Simulation summary

At the B3LYP-D4/C-PCM with 12 explicit outer waters level, [Ga(C2H6O7P2)(H2O)4]⁺(aq) (octahedral, singlet, ligand bound by 2 phosphoryl O, protonated at alcohol O and phosphoryl O ×2; ligand, in any protonation state: 1-hydroxyethane-1,1-diphosphonate) shows a ⟨r(Ga–O_phosphoryl)⟩ of 1.968 Å, a mean Ga–O(H2O) bond length of 2.016 Å, a count of donated hydrogen bonds to outer-sphere water of 8 and a number of H-bonds accepted by the solute from the outer waters of 4.